DFT results

La4Bi2O9 (space group P1), at 300 K by r²SCAN -> a-axis lattice thermal conductivity of a single 100 nm grain 1.1 W/m-K, intragrain lattice thermal conductivity along b for a grain size of 100 nm 1.2 W/m-K, grain-interior phonon thermal conductivity parallel to c at 100 nm grain size 0.91 W/m-K
CuAlCl4 (space group P-42c), at 300 K by r²SCAN -> a-axis lattice thermal conductivity of a single 100 nm grain 0.43 W/m-K, intragrain lattice thermal conductivity along b for a grain size of 100 nm 0.43 W/m-K, grain-interior phonon thermal conductivity parallel to c at 100 nm grain size 0.63 W/m-K
Na4CuAuAs2 (space group C2/m), at 300 K by r²SCAN -> a-axis lattice thermal conductivity of a single 100 nm grain 1.1 W/m-K, intragrain lattice thermal conductivity along b for a grain size of 100 nm 1.0 W/m-K, grain-interior phonon thermal conductivity parallel to c at 100 nm grain size 1.4 W/m-K
ordered Cd₀.₅Zn₀.₅Se (space group Cm, no. 8), 300 K by r2SCAN+rVV10 -> a-axis lattice thermal conductivity of a single 100 nm grain 2.3 W/m-K, intragrain lattice thermal conductivity along b for a grain size of 100 nm 3.1 W/m-K, grain-interior phonon thermal conductivity parallel to c at 100 nm grain size 2.6 W/m-K
MgGaAlTe₂Se₂ (space group P1, no. 1), 600 K by r2SCAN+rVV10 -> a-axis lattice thermal conductivity of a single 100 nm grain 1.6 W/m-K, intragrain lattice thermal conductivity along b for a grain size of 100 nm 1.6 W/m-K, grain-interior phonon thermal conductivity parallel to c at 100 nm grain size 2.1 W/m-K
ZnIn₄P₄S (space group R3m, no. 160), 600 K by r2SCAN+rVV10 -> a-axis lattice thermal conductivity of a single 100 nm grain 3.1 W/m-K, intragrain lattice thermal conductivity along b for a grain size of 100 nm 3.1 W/m-K, grain-interior phonon thermal conductivity parallel to c at 100 nm grain size 2.3 W/m-K
NaCuO₂ (sodium cuprate(III)) (space group C2/m, no. 12), 600 K by r²SCAN -> a-axis lattice thermal conductivity of a single 100 nm grain 2.2 W/m-K, intragrain lattice thermal conductivity along b for a grain size of 100 nm 15 W/m-K, grain-interior phonon thermal conductivity parallel to c at 100 nm grain size 2.7 W/m-K
Y4Ga2O9 (space group P21/c), at 300 K by r²SCAN -> a-axis lattice thermal conductivity of a single 100 nm grain 2.3 W/m-K, intragrain lattice thermal conductivity along b for a grain size of 100 nm 1.9 W/m-K, grain-interior phonon thermal conductivity parallel to c at 100 nm grain size 1.8 W/m-K
ZrSe2 (space group R-3m), at 600 K by r2SCAN+rVV10 -> a-axis lattice thermal conductivity of a single 100 nm grain 3.5 W/m-K, intragrain lattice thermal conductivity along b for a grain size of 100 nm 3.5 W/m-K, grain-interior phonon thermal conductivity parallel to c at 100 nm grain size 0.66 W/m-K
InS (indium(II) sulfide) (space group Pnnm, no. 58), 600 K by r²SCAN -> a-axis lattice thermal conductivity of a single 100 nm grain 1.0 W/m-K, intragrain lattice thermal conductivity along b for a grain size of 100 nm 1.9 W/m-K, grain-interior phonon thermal conductivity parallel to c at 100 nm grain size 2.8 W/m-K
Ho2CuGe4O12 (space group P-1), at 600 K by r²SCAN -> a-axis lattice thermal conductivity of a single 100 nm grain 1.8 W/m-K, intragrain lattice thermal conductivity along b for a grain size of 100 nm 1.9 W/m-K, grain-interior phonon thermal conductivity parallel to c at 100 nm grain size 1.8 W/m-K
LiSrN (space group P4₂/mmc, no. 131), 300 K by r²SCAN -> a-axis lattice thermal conductivity of a single 100 nm grain 10 W/m-K, intragrain lattice thermal conductivity along b for a grain size of 100 nm 10 W/m-K, grain-interior phonon thermal conductivity parallel to c at 100 nm grain size 5.3 W/m-K
Zn₂Ge₂AsP₃ (space group C2, no. 5), 300 K by r²SCAN -> a-axis lattice thermal conductivity of a single 100 nm grain 8.2 W/m-K, intragrain lattice thermal conductivity along b for a grain size of 100 nm 8.4 W/m-K, grain-interior phonon thermal conductivity parallel to c at 100 nm grain size 8.8 W/m-K
NaGaO₂ (sodium metagallate) (space group Pna2₁, no. 33), 300 K by r²SCAN -> a-axis lattice thermal conductivity of a single 100 nm grain 5.2 W/m-K, intragrain lattice thermal conductivity along b for a grain size of 100 nm 6.5 W/m-K, grain-interior phonon thermal conductivity parallel to c at 100 nm grain size 6.3 W/m-K
DyAsSe (space group Pnma, no. 62), 600 K by r²SCAN (remark: metallic, and in good metals electrons carry most of the heat; the lattice part leaves out scattering by electrons, so may be too high) -> a-axis lattice thermal conductivity of a single 100 nm grain 1.1 W/m-K, intragrain lattice thermal conductivity along b for a grain size of 100 nm 3.3 W/m-K, grain-interior phonon thermal conductivity parallel to c at 100 nm grain size 2.8 W/m-K
melilite-type Ba₂ZnGe₂O₇, 300 K by r²SCAN -> a-axis lattice thermal conductivity of a single 100 nm grain 1.6 W/m-K, intragrain lattice thermal conductivity along b for a grain size of 100 nm 1.6 W/m-K, grain-interior phonon thermal conductivity parallel to c at 100 nm grain size 1.4 W/m-K